DFT results

Formula	Symmetry	Case	Functional	Remark	Result
Ta4N3	I4/mmm	-	r2SCAN	without LO-TO splitting	top optical phonon 641 cm-1
Y₅SbBi₄	#71	-	rev-vdW-DF2	doubtful: it includes the strain energy of another functional's geometry	energy of formation -1.00 eV/atom
CsRbCaCl4	I4mm	+2.4% biaxial strain in the (001) plane, other dimensions held	PET-OMat-S (machine-learned potential)	-	energy relative to the unstrained cell 5.171 meV/atom; mean in-plane stress, positive in tension 0.903 GPa
Y₂ZnGa	#38	-	rev-vdW-DF2	doubtful: it includes the strain energy of another functional's geometry	energy of formation -0.50 eV/atom
zinc-blende CdTe	F-43m	+3% uniaxial strain along [001]	MS2	-	energy relative to the unstrained cell 2.405 meV/atom; uniaxial stress, positive in tension 0.779 GPa
Ti₈Ni₂AgPd	#139	-	r2SCAN	-	energy of formation -0.27 eV/atom
Al₃GaSb₂Bi₂	#42	-	HSE06	-	theoretical band gap 0.76 eV
PtCo₂Pd	#99	-	AM05	-	density of states within about 0.2 eV of the Fermi level 0.987 states/eV per atom; mean Fermi velocity 3.704 10⁵ m/s; spin polarisation near the Fermi level -54.49 %; largest spin moment on one atom 1.816 μB
Pt2Cd	P-3m1	-	MS0	-	volume 15.8 Å³/atom
Ca₂HfSnO₆	#12	-	MACE-MPA-0 (machine-learned potential)	-	energy of formation -2.97 eV/atom
TiCoCu	#63	-	PBEsol	-	lattice constant a 3.027 Å; lattice constant b 12.44 Å; lattice constant c 3.879 Å; density 7.746 g/cm³; mean distance to the nearest neighbour 2.469 Å
MgPdZn	#38	-	HISS	-	density of states within about 0.2 eV of the Fermi level 0.204 states/eV per atom
BaSr3Li4Sb4	C2/m	-	BLYP	-	theoretical smallest direct gap 1.275 eV
In₂Ga₂AsP₂Sb	#3	pressure: 2 GPa	r2SCAN	-	lattice constant a 5.818 Å; lattice constant b 5.877 Å; lattice constant c 5.832 Å; density 5.227 g/cm³; mean distance to the nearest neighbour 2.467 Å; shortest distance from As to its first shell of neighbours 2.474 Å
Ba₃Cd₃SbAs₂H₃	#146	-	r2SCAN+SOC	-	hole mass (harmonic mean over directions) 0.223 m_e
Fe2InPb	Imm2	-	PBEsol	-	energy of mixing from FeIn and FePb in the P6/mmm structure -39.69 meV/atom; Poisson's ratio (Hill average) 0.261; longitudinal speed of sound in a polycrystal 4.167 km/s; transverse speed of sound in a polycrystal 2.370 km/s; elastic Debye temperature 299.4 K
TaZr2Mn	Immm	on the lattice of TaNb2Mn	PBEsol	-	lowest optical phonon at the zone centre (negative if imaginary) 111.4 cm⁻¹
GaAsSSe₃	#1	keeping the InAsSSe₃ lattice	PET-MAD-S 1.6 (machine-learned potential)	-	lowest optical phonon at the zone centre (negative if imaginary) 51.05 cm⁻¹
Zr₃AuZn₂	#123	-	LDA	-	energy of formation -0.35 eV/atom
LaCoAl5	P4/mmm	-	HSE06	-	density of states within about 0.2 eV of the Fermi level 0.214 states/eV per atom; shear modulus (Hill average) 70.56 GPa; Young's modulus (Hill average) 167.9 GPa; elastic constant C11 192.9 GPa; elastic constant C12 43.82 GPa; elastic constant C13 34.39 GPa
Tl₂MgGeS₄	#121	-	r2SCAN	-	theoretical smallest direct gap 1.169 eV
PdPtS₂	#98	-	WC	-	highest zone-centre vibration of the computed cell 448.6 cm⁻¹
TaZnNi	P63/mmc	-	PBEsol	-	density of states within about 0.2 eV of the Fermi level 0.546 states/eV per atom; shear modulus (Hill average) 56.12 GPa; Young's modulus (Hill average) 153.9 GPa; elastic constant C11 280.4 GPa; elastic constant C12 217.5 GPa; elastic constant C13 110.6 GPa
fcc iridium	-	biaxially strained by -0.8% in the (111) plane	HSEsol	-	density of states within about 0.2 eV of the Fermi level 0.702 states/eV per atom; mean Fermi velocity 9.720 10⁵ m/s
Ga₅PAs₄	#119	-	HSE06	-	energy of formation -0.47 eV/atom
ZrNbGe₂O₈	#71	pressure: 5 GPa	r2SCAN	-	volume 10.6 Å³/atom
Sr₄OSe₃	#166	-	PBEsol	-	elastic Debye temperature 253.4 K
MgZnSc4O8	R3m	-	r2SCAN	-	volume 11.8 Å³/atom
LaYGaZn	#216	-	HSE12	-	density of states within about 0.2 eV of the Fermi level 0.473 states/eV per atom; mean Fermi velocity 4.871 10⁵ m/s; shear modulus (Hill average) 40.23 GPa; Young's modulus (Hill average) 98.47 GPa; elastic constant C11 94.47 GPa; elastic constant C12 41.95 GPa
Hf₂VSe₄Te₂	#156	-	LDA	-	density of states within about 0.2 eV of the Fermi level 0.406 states/eV per atom; spin polarisation near the Fermi level 58.36 %; largest spin moment on one atom 1.200 μB
AgZnAlS₃	#8	-	r2SCAN+D4	-	mean electron mass 0.22 m_e
NiBi₂	#12	+1.6% strain applied along the [001] axis	PBEsol	without LO-TO splitting	top optical phonon 218 cm-1